At the r2SCAN ΔSCF on r2SCAN+rVV10 geometries level, a C atom (in C4H9Si; bonded to 3 H and Si) of reacted SiMe4 (split into C4H9Si (on Si) and 3 × H (on N)) on pristine β-Si3N4(0001) (coverage = 0.67/nm2) (remark: its lab check passed, but had no case like this; the surface is metastable, as it has a lower form; other products may be lower) shows a C 1s BE (vs. E_vac of the adsorbate-free surface, one-point calibration to experiment) of 289.82 eV.

At the r2SCAN+rVV10 level, wurtzite-type Al0.75Sc0.25N containing Hf at 6.25% of cation sites and charge-balancing cation vacancies at 2.08% of cation sites ((0001) thin film, in-plane biaxial strain -3%, one Al32Sc12Hf3N48 quasirandom supercell, homogeneous ferroelectric switching along the path through the planar h-BN-like configuration) shows a volume per cation at the transition state of 20.54 Å³, an axial ratio c/a at the transition state of 1.481 and a computed band-gap energy (at the transition state) of 2.2 eV.

At the r2SCAN+rVV10 level, the reaction Si-H + CH3OH → Si-OCH3 + H2 of one molecule with one Si-H bond in a-Si:H with 10 at.% H (H12Si108 model) (at one 1.5 Å bond picked for a low transition state, with the attacked Si bonded to H at 1.50, Si at 2.35, Si at 2.45 and Si at 2.49 Å, and the leaving H to 1 Si, with the molecule beside it, before it reacts) (remark: a learned potential made the glass) shows an internuclear distance r between the attacked silicon and the leaving hydrogen of 1.50 angstrom, a Si–O distance (attacked atom to the molecule's O) of 3.15 angstrom, a d(O_molecule–H_transferred) of 0.97 angstrom and a H–H distance between the leaving and transferred atoms of 3.44 angstrom.

According to optB88-vdW//rev-vdW-DF2, the Mo(N(CH3)2)4* → Mo(N(CH3)2)3* + N(CH3)2* step on Al-covered Mo(110) (14.3 Al atoms per nm²) (surface cell area 1.75 nm²) (remark: the same calculation in rev-vdW-DF2 missed its lab check on clean surfaces' barriers; the path may rise further; only an estimate, as no saddle converged) has an activation energy (Ea) relative to the adsorbed reactant state of 0.57 eV and an apparent activation energy relative to the gas-phase reactant of -0.58 eV.

According to HSE06 on r2SCAN geometries, a hydroxyl's H at an O vacancy holding two H (charge +2) in In2O3 (amorphous) (remark: such values missed their lab check, which had only other elements; a learned potential made the glass) has a magnitude of the ²H NQCC C_Q, 7-site average of 0.260 MHz, a smallest ²H NMR quadrupolar coupling magnitude C_Q in a set of 7 sites of 0.222 MHz, a max. absolute ²H QCC (C_Q, 7 sites) of 0.289 MHz and a standard deviation (1σ) of the magnitude of the ²H quadrupolar coupling constant C_Q over 7 sites of 0.025 MHz.

According to DFT (PBEsol), Mg-substituted polar orthorhombic HfO2 with Mg on 6.25% of cation sites and 3.12% of the O sites vacant to compensate it (in-plane cell vectors of the polar phase's (111) plane scaled by +2% biaxial strain, own orientation of lowest energy, one special quasi-random Hf30Mg2O62 cell) (remark: not checked against measurements) has a computed band-gap energy (counting any defect levels) of 4.0 eV.

According to CCSD(T)//ωB97X-D3(BJ), the homogeneous gas-phase protolytic reaction between SiH2ClF and HF producing SiH2F2 and HCl (remark: the same calculation in ωB97M-V missed its lab check on activation energies) has an activation enthalpy at 298 K relative to the separated reactants on the singlet surface of 99.4 kJ/mol.

According to optB86b-vdW on r2SCAN geometries, vacancy-mediated migration of Nb in Ti2AlC (P63/mmc, No. 194) (Al-site substitutional–vacancy pair, vacancy also on the Al site) (remark: not checked against measurements; an upper bound; activation energies built on it missed their lab check) has an Em in the (001) plane of 0.62 eV and an E_saddle,max (solute hops) − E_min (solute–vacancy pair) of 0.58 eV.

At the hybrid DFT (HSE06) level, the point defect F(O) in wurtzite BeO (P63mc, No. 186) (total magnetization (μB): 1 for q = -2, 0 for q = -3, metastable minimum for q = -2) (remark: it has rearranged away from the named sites; one charge is never the lowest (negative U); such values missed their lab check) shows a Franck–Condon shift dFC in charge state -2, from the geometry of charge state -3 of 2.29 eV and a Franck–Condon shift dFC in charge state -3, from the geometry of charge state -2 of 1.98 eV.

According to hybrid DFT (HSE06), C on Si's site next to interstitial C in 4H-SiC (P63mc) (4H polytype, charge +1, spin 1/2, on the quasi-cubic site of Si, about Cs symmetry, nucleus: Si with 4 C at 1.87 to 1.89 Å, 2.75 Å from the atom with the most spin, mean of 2 alike) (remark: the isotropic part lacks core polarization) has a ²⁹Si A-tensor principal component of least magnitude of -53.1 MHz, an intermediate-magnitude principal value of the ²⁹Si hyperfine tensor of -53.7 MHz and a ²⁹Si HF tensor principal value Aii (largest in magnitude) of -68.3 MHz.

According to HSE06 on r2SCAN geometries, a Zn atom (bonded to 3 O and 1 H; to 4 O without the defect; 1.67 Å from the defect) at an O vacancy holding one H (charge +1; as H on metal; the missing O was bonded to 5 Zn; nearest metals Zn at 1.9 Å, Zn at 2.0 Å, Zn at 2.1 Å, Zn at 2.4 Å and Zn at 2.5 Å) in amorphous In-Zn oxide (In:Zn = 1:2) (remark: such values missed their lab check; a learned potential made the glass) has a zinc-67 quadrupolar coupling C_Q of -15.0 MHz.

At the r2SCAN+rVV10 level, HBr on NH2-functionalized α-cristobalite SiO2(101) (4.9 NH2 per nm²) (coverage 0.61 per nm², reacted: split into Br (unbound) and H (on N), 1 Br-H bond opened) (remark: not checked against measurements; the surface is metastable, as it has a lower form; other products may be lower) shows a reactive chemisorption energy, gas-phase reference (negative = exothermic) of -0.97 eV.

At the PBE0-D3(BJ) on r2SCAN+rVV10 geometries level, the reaction Al-O + H2 → Al-H + H-O of one molecule with one Al-O bond in amorphous phase of Al2SiO5 (a single typical 1.74 Å bond between the attacked Al (bound to 4 O) and the leaving O (bound to 3 Al, angles to the bond 100° and 129°)) (remark: the same calculation in r2SCAN+rVV10 missed its lab check on reaction energies; a learned potential made the glass; other bonds change too; the search is unsure in glasses with a metal; the attacked bond doesn't fully break) shows a reaction energy ΔE referenced to the isolated molecule and the bare glass, negative if favorable of 2.08 eV.

At the DFT (LDA) level, layered h-Al0.75Sc0.25N (constrained flat) doped with 2.08 cat.% Si and with C on 2.08% of the anion sites (fully relaxed Al35Sc12SiCN47 supercell, one special quasi-random structure) (remark: not checked against measurements) shows a ΔE relative to wurtzite of 80.4 meV per formula unit.

According to hybrid DFT (HSE06), the point defect Sc(Zr) in monoclinic ZrO2 (charge +1, spin 1, about C1 symmetry, nucleus: O with 3 Zr at 2.04 to 2.23 Å, 2.65 Å from the atom with the most spin) (remark: a lower, rearranged state exists) has a Fermi contact hyperfine coupling a_iso of ¹⁷O of -7.16 MHz, a ¹⁷O dipolar hyperfine coupling T (A∥ = a_iso + 2T) of -6.14 MHz, a quadrupolar coupling constant χ of oxygen-17 of -1.58 MHz, an EFG asymmetry (Vxx − Vyy)/Vzz of 0.65, a net spin within the atom's Voronoi cell of 0.073 electrons and a spin-up minus spin-down s occupation in the atom's PAW sphere of 0.002 electrons.

At the r2SCAN+rVV10 level, the reaction Hf-O + NH3 → Hf-NH2 + H-O of one molecule with one Hf-O bond in amorphous phase of La2Hf2O7 (at one typical bond) (remark: this method missed its lab check on reaction energies; a learned potential made the glass; the search is unsure in glasses with a metal; the attacked bond doesn't fully break) shows a reaction energy ΔE referenced to the isolated molecule and the bare glass, negative if favorable of 1.77 eV.

According to r2SCAN+rVV10//rev-vdW-DF2, the elementary step CHCN* → CH* + CN* on CoSi2(110) with mixed Co/Si termination (remark: not checked against measurements) has a reaction energy with each species adsorbed separately of 0.13 eV.

At the HSE06 on r2SCAN geometries level, an O atom (neighbours Zn at 1.88 Å (which has 4 O), In at 2.07 Å (4 O), In at 2.18 Å (5 O); 3.01 Å from the defect) at an O vacancy with one H 2.6 Å away (charge 0; as H on metal; the missing O was bonded to 4 In; the metals nearest to the vacant site are In at 2.1 Å, In at 2.2 Å, In at 2.6 Å, In at 2.7 Å and Ga at 3.6 Å) in low-density amorphous InGaZnO4 (5.53 g/cm³) (remark: not checked against measurements; a learned potential made the glass; this form is never the stable one in HSE06) shows an oxygen-17 isotropic hyperfine coupling (HFC) of -26.7 MHz, a ¹⁷O hyperfine principal value (smallest in magnitude) of -16.0 MHz, an oxygen-17 principal hyperfine parameter A of intermediate magnitude of -16.4 MHz and a largest-magnitude ¹⁷O A-tensor principal component of -47.8 MHz.

According to HSE06 on r2SCAN geometries, antimony-doped R3m InGaZnO4 with a dopant concentration of 3.1×10²¹ cm⁻³ (25% of the gallium sites) (layered Ga/Zn ordering, periodically repeated neutral impurities of Cs symmetry, r2SCAN lattice of the pure host crystal, spin-orbit coupling not included) (remark: not checked against measurements) has a doping-induced shift of the lowest level of the split conduction band edge of -2.943 eV, a lowest-sublevel spectral weight of the split conduction band minimum (CBM) of 11 %, a ΔE of the second-lowest split CBM level (doped minus undoped) of 0.884 eV and a Bloch spectral weight of the next-to-lowest level of the split CB edge of 67 %.

At the DFT (r2SCAN) level, an O atom (bonded to 3 In and 1 Ga; 2.97 Å from the defect) at interstitial H (charge +1; as a hydroxyl; nearest metals In at 2.5 Å, In at 2.7 Å, Ga at 2.7 Å, In at 2.7 Å and In at 2.9 Å) in amorphous In-Ga oxide (In:Ga = 2:1) (remark: not checked against measurements; a learned potential made the glass; without the cell's charged background, about 0.2 eV higher per unit of positive charge; with the core hole its sign may differ) shows an O 1s XPS binding energy shift (initial-state approximation) referenced to the mean of all O sites in the defect-free film of 0.34 eV and an O 1s binding energy shift without final-state effects, relative to the same atom in the absence of the defect of 0.27 eV.

According to HSE06 on r2SCAN geometries, an O atom (bonded to 2 In and 1 Ga; 2.67 Å from the defect) at an O vacancy with two H 2.1 and 4.1 Å away (charge +2; as one H on metal and a hydroxyl; the missing O was bonded to 1 In and 2 Ga; the metals nearest to the vacant site are Ga at 2.4 Å, In at 2.5 Å, Ga at 2.6 Å, In at 3.2 Å and In at 3.3 Å) in a-In–Ga–Zn–O with cation ratio In:Ga:Zn = 3:2:1 (remark: such values missed their lab check; a learned potential made the glass) has a ¹⁷O quadrupolar coupling constant C_Q of 5.89 MHz.

According to ωB97M-V/SMD//B3LYP-D4, the third intermediate in the aqueous cleavage of the Mo-O bond of MoO2(OH)-OMoO2OH (a cluster model of MoO3) by acetic acid (3 further explicit waters, etchant at 1 mol/L, a path on which the metal first binds the new group; at this point: with the bond whole and a new group other than water on the metal) has a Mo-O Wiberg bond order (bond to the leaving group) of 0.27.

At the harmonic transition-state theory on RPBE//rev-vdW-DF2 level, CHC(O)O(a) → CHCO(a) + O(a) on the Ir(100) facet (remark: no saddle was found on the path) shows a log10 of the forward rate coefficient in s⁻¹ at 200 °C of 8.7, a log10 of the forward rate coefficient in s⁻¹ at 300 °C of 9.8, a log10 of the forward rate coefficient in s⁻¹ at 400 °C of 10.6 and a base-10 logarithm of the per-site reverse rate constant in s⁻¹ at 300 °C and unit coverages of 9.7.

According to ωB97M-V//ωB97X-D3(BJ), the gas-phase dissociative ionization e⁻ + MoO2Cl(NMe2) → MoO2Cl + NMe2⁺ (rearranged) + 2 e⁻ (remark: not checked against measurements) has a thermochemical threshold Eth(0 K) of 9.30 eV.

At the rev-vdW-DF2 level, boron phosphide stacked AbA Ca on WSSe whose S, W and Se planes run from the bottom up (stacking listed bottom to top, anions in uppercase, layers strained to a common in-plane lattice constant) (remark: not checked against measurements; sensitive to the choice of valence shells) shows a ΔE relative to AbA Bc stacking of 46.89 meV per unit cell and a d_int (distance between the layers' facing atomic planes) of 3.666 angstrom.

At the r2SCAN+rVV10 level, clean ZrN(100) with adsorbed CO (undissociated, 0.73 molecules/nm²) (remark: the program warned about an electronic state) shows a net Bader charge of the adsorbate of -0.80 e and an adsorbate-induced work function change of 0.40 eV.

At the r2SCAN on HSE06 geometries level, Fe on Ga's site next to interstitial H in β-Ga2O3 (C2/m) (charge 0, spin 2, on the Ga site with 6 O at a mean 2.00 Å, about C1 symmetry, nucleus: O with 3 Ga at 1.84 to 2.03 Å and 1 Fe at 2.17 Å, 2.17 Å from the atom with the most spin) (remark: in a test radical the isotropic part was over 25% off the all-electron value) shows a Fermi contact hyperfine coupling a_iso of ¹⁷O of -11.8 MHz and a ¹⁷O dipolar hyperfine coupling T (A∥ = a_iso + 2T) of -2.25 MHz.

At the r2SCAN with a full core hole level, an O atom (of a hydroxyl; neighbours Zn at 2.01 Å (which has 5 O), Zn at 2.01 Å (4 O), Zn at 2.02 Å (4 O); H at 0.971 Å; 0.97 Å from the defect) at interstitial H (charge +1; as a hydroxyl; nearest metals Zn at 2.2 Å, Zn at 2.4 Å, Zn at 2.4 Å, Zn at 2.5 Å and Zn at 3.2 Å) in a-In–Ga–Zn–O with cation ratio In:Ga:Zn = 2:1:3 (spectrum broadened by 1 eV, photon energies calibrated using the experimental ZnO peak) (remark: such values missed their lab check; a learned potential made the glass; includes a lasting rearrangement of the glass) shows an onset energy of the oxygen K-edge NEXAFS spectrum at the 0.25 Mb level of 533.65 eV, an O K-edge absorption centroid position in the 528–548 eV window of 539.82 eV, a location of the 1st of 2 maxima in the O K-edge absorption cross-section of 535.4 eV and an O K-edge NEXAFS peak energy (2nd peak out of 2) of 538.3 eV.

At the hybrid DFT (HSE06) level, O substituting for C, plus added H, near the SiO2/4H-SiC(11-20) interface (d = 2.5 Å into 4H-SiC from interface 1) (remark: one site in one model) shows a net spin polarization N↑ − N↓ in charge state +1 of 0.00 Bohr magnetons.

At the hybrid DFT (HSE06) level, (V_As + F) near the interface of cation-terminated In0.5Ga0.5As(001) with overlying Al2O3 (d = 4.9 Å into In0.5Ga0.5As, measured from interface 1 (Al2O3 on the upper, cation-terminated (001) face of In0.5Ga0.5As)) (remark: one site in one model; a metastable level; includes a wider rearrangement of the stack; this method missed its lab check) shows an ε(+1/0) − E_VBM, In0.5Ga0.5As of 0.15 eV.

According to optB88-vdW//rev-vdW-DF2, CHOH adsorbed on Rh(111) precovered with 1.3 acac per nm² (1.57 nm² cell, acac: acetylacetonate) (remark: the same calculation in rev-vdW-DF2 missed its lab check on clean surfaces) has an E_f [CH4(g)/H2O(g)/H2(g) reference] of 0.96 eV.

According to r2SCAN+rVV10, the reaction SH* → S* + H* (decomposition of an adsorbed fragment; the group's H moves to a surface Sb atom that is three or more bonds from its site, and its S atom bonds to a surface Sb atom that is bonded to its site) at two bonded surface atoms (Ga-SH and Sb-H) on otherwise clean GaSb(110) (1.58 nm² cell) has a zero-point energy correction to the activation energy of -0.05 eV and a difference in zero-point energy between products and reactants (products minus reactants) of -0.04 eV.